Simulation summary

Within rev-vdW-DF2, the reaction Si(CH3)(OC(CH3)(CHC(CH3)(O)))* → acac* + SiCH3* on Pt(111) (acac: acetylacetonate) is found to have a stretched Si-O bond length in the TS geometry (bond breaking) of 2.38 Å, a transition-state imaginary-mode wavenumber with immobile slab atoms, sign dropped of 89 cm^-1, a q_Bader(ads) at the TS of 1.27 e and a zero-point energy contribution to the forward activation barrier of -0.04 eV.